Simulation summary

compound & space group & functional & result & measured \\
\hline
hexagonal BaMg3Hg2 & No. 191 & PBEsol & crystallographic density Dx 6.46 g/cm3; density of states at the Fermi energy 0.65 per eV per atom & - \\
RhBi2 & Pa-3 & r2SCAN & crystallographic density Dx 11.67 g/cm3; decomposition energy (negative if stable) 106 meV/atom; cohesive energy 3.45 eV/atom; density of states at the Fermi energy 0.83 per eV per atom & RhBi2 (β): density = 11.4 g/cm³ (X-ray) \\